Compound	Space group	Case	Functional	Remark	Result
reaction Ru(Me-amd)2(CO)2* → Ru(Me-amd)2(CO)* + CO* on Al/Ru-terminated RuAl(110)	-	Me-amd: N,N'-dimethylacetamidinate	rev-vdW-DF2	this method missed its lab check; the barrier may be too low, as DFT didn't follow the whole path	E<sub>a</sub> from the adsorbed reactant 0.16 eV; apparent activation barrier, referenced to the gas-phase reactant -4.14 eV
amorphous In-Ga-Zn oxide (In:Ga:Zn = 2:3:1)	-	O atom (bonded to 2 In and 1 Ga; to 2 In, 1 Ga and 1 Zn without the defect; 3.37 Å from the defect) at interstitial H (charge +1; as a hydroxyl; nearest metals Ga at 2.6 Å, Zn at 2.6 Å, In at 2.7 Å, In at 2.7 Å and In at 2.7 Å)	HSE06 on r2SCAN geometries	such values missed their lab check; a learned potential made the glass; the structure isn't a minimum in HSE06; includes a lasting rearrangement of the glass	nuclear quadrupole coupling constant C_Q of ¹⁷O 3.66 MHz
a-In–Ga–Zn–O with cation ratio In:Ga:Zn = 1:2:1	-	O atom (bonded to 3 Ga; to 3 Ga and 1 Zn without the defect; 3.59 Å from the defect) at an O vacancy with two H 2.2 and 4.7 Å away (charge +2; as one H on metal and a hydroxyl; the missing O was bonded to 2 In, 1 Ga and 1 Zn; the metals nearest to the vacant site are Zn at 2.0 Å, Ga at 2.1 Å, In at 2.5 Å, In at 2.9 Å and Ga at 3.2 Å)	HSE06 on r2SCAN geometries	such values missed their lab check; a learned potential made the glass	nuclear quadrupole coupling constant C_Q of ¹⁷O 3.90 MHz
reaction Ir(CH2CHCHCH2)(Cp)* → Ir(CH2CHCCH2)(Cp)* + H* on Ir(111) precovered with 1.9 (Cp) per nm²	-	1.61 nm² cell	harmonic transition-state theory on RPBE//rev-vdW-DF2	the layer has a lower arrangement that the search missed; any barrier to entering the layer is left out; may be too fast, as any rise to the separated fragments isn't counted	log10 of the probability of reaction per impinging gas molecule at 300 °C, provided the layer does not block it -14.8
elementary step AlI<sub>3</sub>* → AlI<sub>2</sub>* + I* on CoAl(110) (Al/Co termination, CO precoverage 6.6 nm⁻²)	-	0.91 nm² cell	r2SCAN+rVV10//rev-vdW-DF2	the same calculation in rev-vdW-DF2 missed its lab check on clean surfaces' barriers; the saddle has no imaginary mode on a rigid slab; the layer rearranges into a higher form than its reference, and a lower one may exist; the slab's lower magnetic state isn't used; it binds differently on the clean surface	change in apparent activation energy relative to the clean surface, both measured from the gas phase 2.51 eV
amorphous ternary oxide containing gallium and zinc in a mole ratio of 1 to 2	-	Ga atom (neighbours O at 1.82, 1.86 and 1.90 Å; H at 1.58 Å; nearest metal Ga at 2.96 Å; 1.58 Å from the defect) at an O vacancy holding one H (charge +1; as H on metal; the missing O was bonded to 1 Ga and 2 Zn; nearest metals Ga at 1.7 Å, Zn at 2.0 Å, Zn at 2.1 Å, Ga at 3.0 Å and Zn at 3.4 Å)	r2SCAN	such values missed their lab check; a learned potential made the glass	⁷¹Ga quadrupole coupling constant (C_Q) -16.8 MHz; η<sub>Q</sub> 0.88
gas-phase reaction MoCp2 + Si(NH2)(OSiH3)3 → MoH(NHSi(OSiH3)3)Cp2	-	second reactant: a molecular model of an amino group on oxide; surface modeled: silicon oxynitride	PBE0-D3(BJ)//ωB97X-D3(BJ)	not checked against measurements	ΔH‡ (298 K, triplet path, vs. separated reactants) 122.6 kJ mol⁻¹
the reaction Pt(CH3)(Cp)* → Pt(CH3)* + (Cp)* on Pt(111)	-	-	harmonic transition-state theory on RPBE//rev-vdW-DF2	the saddle has no imaginary mode on a rigid slab	log10 of the reverse rate constant in s⁻¹ at 300 °C, per site at unit coverages 8.4
TiC (titanium carbide)	Fm-3m, No. 225	interstitial Re diffusion	r2SCAN	-	Bader atomic charge of rhenium in the transition-state configuration 0.69 e; local magnetic moment on Re in the transition state 0 μ_B; relaxation volume ΔV<sub>rel</sub> at the transition state 28.3 Å³; minimum Re-C distance at the transition state 1.90 Å; minimum Re-Ti distance at the transition state 2.19 Å
amorphous ternary oxide containing indium and gallium in a mole ratio of 1 to 1	-	O atom (bonded to 2 In and 2 Ga; 3.87 Å from the defect) at an O vacancy holding two H (charge 0; as two H on metals; the missing O was bonded to 3 In and 1 Ga; nearest metals In at 1.9 Å, In at 2.1 Å, Ga at 2.4 Å, In at 2.5 Å and In at 3.9 Å)	LAK on r2SCAN geometries	such values missed their lab check; a learned potential made the glass; the sign means little, as η is near 1	nuclear quadrupole coupling constant C_Q of ¹⁷O -2.05 MHz
TaN (tantalum nitride)	P-62m, No. 189	P trapped at a vacancy of N, P next to 5 Ta and 2 N, including the vacancy's formation, P taken from P2 gas, removed N referred to the pure element	r2SCAN	not checked against measurements	solution energy E<sub>sol</sub> excluding zero-point energy 3.41 eV; heat of solution with zero-point correction 3.48 eV
Ti<sub>2</sub>AlN	P6<sub>3</sub>/mmc, No. 194	interstitial Re diffusion	r2SCAN	-	local magnetic moment on Re in the transition state 0 μ_B; relaxation volume ΔV<sub>rel</sub> at the transition state 10.8 Å³; minimum Re-Ti distance at the transition state 2.76 Å; minimum Re-Al distance at the transition state 2.79 Å
Co	P63/mmc	under a constant hydrostatic pressure of 8 GPa, in tension along [0001], other stresses relaxed, stress and strain counted from the hydrostatic state	PBEsol	-	ε<sub>trans</sub> along [2-1-10] at ε<sub>axial</sub> = +1% -0.2 %; ε<sub>trans</sub> along [2-1-10] at ε<sub>axial</sub> = +2.5% -0.5 %; ε<sub>trans</sub> along [2-1-10] at ε<sub>axial</sub> = +5% -1.0 %; ε<sub>trans</sub> along [2-1-10] at ε<sub>axial</sub> = +7.5% -1.4 %; ε<sub>trans</sub> along [2-1-10] at ε<sub>axial</sub> = +10% -1.7 %
single Sr atom on unsupported 1H-phase WS<sub>2</sub> monolayer with one substitutional O at an upper-face S site	-	-	r2SCAN+rVV10	this method missed its lab check	binding energy at the most stable site, relative to the free atom (positive = bound) 2.04 eV; energy of the transition state for crossing the sheet, with the free atom as zero 6.80 eV; energy at the most stable site relative to bulk Sr -0.06 eV; E<sub>TS</sub> for penetration vs. bulk Sr 8.78 eV; energy at the most stable site relative to an adatom on the pristine sheet -0.78 eV; E<sub>TS</sub> for penetration vs. adatom on the pristine sheet 8.06 eV
W(CH<sub>3</sub>)<sub>6</sub> + Zn(C<sub>2</sub>H<sub>5</sub>)<sub>2</sub> → W(C<sub>2</sub>H<sub>5</sub>)(CH<sub>3</sub>)<sub>5</sub> + Zn(C<sub>2</sub>H<sub>5</sub>)(CH<sub>3</sub>) (gas-phase ligand exchange)	-	-	PW6B95-D3(BJ)//ωB97X-D3(BJ)	not checked against measurements	298 K reaction enthalpy -21.3 kJ mol⁻¹
amorphous In-Ga-Zn oxide (In:Ga:Zn = 2:1:1)	-	nearest metal to an H on metal at an O vacancy holding one H (charge +1)	r2SCAN ΔSCF	not checked against measurements; a learned potential made the glass; some sites include a lasting rearrangement of the glass	1σ spread of the In 3d core-level binding-energy shift over 9 sites where that atom is In 0.22 eV; 1σ spread of the Zn 2p core-level binding-energy shift over 7 sites where that atom is Zn 0.22 eV
2H-MoSe2 (P63/mmc) with Hf on 4.17% of the Mo sites (6.7×10²⁰ cm⁻³)	-	bulk layered crystal, periodic array of neutral dopants, at the undoped r2SCAN+rVV10 lattice, no spin-orbit coupling	HSE06 on r2SCAN+rVV10 geometries	not checked against measurements; its carriers are neither clearly free nor bound; the valence band edge is ill-defined	shift caused by doping in the lowest of the levels split from the top of the valence band -0.513 eV; spectral weight of the lowest sublevel of the split valence band edge 17 %; energy shift upon doping of the second-lowest component of the split valence band maximum 0.213 eV; spectral weight in the next-to-lowest level arising from valence band edge splitting 80 %
ordered Hf<sub>0.5</sub>Zr<sub>0.5</sub>O<sub>2</sub>	Pc, No. 7	Sr–Ti defect pair (Sr<sub>Hf</sub>–Ti<sub>Hf</sub>), an ordered alloy, in its lowest form at each charge	r2SCAN	the pair may not be bound; its two charges lie on unlike sites or axes; not checked against measurements	(4-/3-) charge transition level above the VBM 4.47 eV; shift per unit pressure of the (-3/-4) defect level measured from the valence band edge, E<sub>T</sub> − E<sub>V</sub> 25 meV/GPa; pressure derivative of the (-3/-4) level depth below the conduction-band minimum -12 meV/GPa
monoclinic HfO<sub>2</sub>(-111) ALD starting surface with 2.3 terminal hydroxyls and 2.3 bridging hydroxyls (OH) per nm²	-	reaction O-Co(C5H5)* + H2O → O-Co(OH)* + CpH (co-reactant's ligand exchange; following O-H* + CoCp2 → O-Co(C5H5)* + CpH; the grafted Co is bonded to two O of the surface), 1.31 nm² cell	r2SCAN+rVV10	this method missed its lab check on barriers; a spin crossing wasn't calculated; the barrier may be largely the molecule's release from another site	barrier height referenced to the adsorbed state 1.11 eV; E<sub>TS</sub> relative to separated reactants -0.24 eV; ΔE‡_rev (adsorbed products) 0.69 eV; E<sub>a</sub>,overall incl. desorption (largest energy increase from any state to a later one) 1.93 eV
β-gallium oxide	C2/m, No. 12	interstitial Si atom, charge +4, no free-carrier scattering, 1e20 defects/cm³	r2SCAN + T-matrix and Boltzmann transport	this method missed its lab check on dopants that give free carriers; the defect's scattering is probably a little low; rough, as a distortion around the defect is nearly unstable	⟨τ<sub>ph</sub>-def⁻¹⟩ at 1.5 THz (IFC perturbation only) 200 ns⁻¹; ⟨τ<sub>ph</sub>-def⁻¹⟩ at 2 THz (IFC perturbation only) 200 ns⁻¹; ⟨τ<sub>ph</sub>-def⁻¹⟩ at 3 THz (IFC perturbation only) 320 ns⁻¹; ⟨τ<sub>ph</sub>-def⁻¹⟩ at 4 THz (IFC perturbation only) 230 ns⁻¹; ⟨τ<sub>ph</sub>-def⁻¹⟩ at 6 THz (IFC perturbation only) 220 ns⁻¹
MoCl<sub>5</sub> on Mo(321) with 7.2 preadsorbed CO per nm²	-	1.11 nm² cell	rev-vdW-DF2	the layer rearranges into a higher form than its reference, and a lower one may exist; it may split as it lands	shortest bond between an Mo atom of the adsorbate and an Mo atom of the surface 2.66 Å; nearest-neighbour Cl_ads–Mo_surf distance 2.41 Å; maximum Mo–Cl bond distance in the adsorbate 2.51 Å
abstraction GeH<sub>4</sub>(g) + O(g) → GeH<sub>3</sub>(g) + OH(g)	-	-	transition-state theory with Eckart tunneling on CCSD(T)//ωB97X-D3(BJ)	this method's rates of abstraction were about tenfold off measurements; its basis overbinds saddles with such heavy atoms, so the barrier is probably too low	log10 of the high-pressure-limit rate constant (cm³ molecule⁻¹ s⁻¹) at 100 °C -12.5; log10 of the high-pressure-limit rate constant (cm³ molecule⁻¹ s⁻¹) at 200 °C -12.0; log10 of the high-pressure-limit rate constant (cm³ molecule⁻¹ s⁻¹) at 300 °C -11.7; log10 of the high-pressure-limit rate constant (cm³ molecule⁻¹ s⁻¹) at 400 °C -11.4
Cu<sub>3</sub>Al	Pmmn, No. 59	free-standing 0.84 nm thick (100) film, with the a axis shorter than b, 4 atomic layers, 300 K, current along [010]	PBEsol on rescaled r2SCAN geometries	not checked against measurements	width-normalized ballistic conductance 9.85 G₀/nm; Sharvin conductance per unit cross section G<sub>Sh</sub>/A 0.913 ×10¹⁵ S/m²; ballistic conductance per unit area normalised by its bulk value 0.951; bulk-normalized conductivity (CRTA, same τ as bulk) 0.886
a rearranged form of hydroxylated tetragonal SrTiO3(001), SrO-ended, with OH that bridge two Sr and lattice OH, after adsorbing 6.6 HCl per nm²	-	1.21 nm² cell	r2SCAN+rVV10	a rebuilt layer, which a real surface needn't reach	number of back bonds broken in the simulation cell 14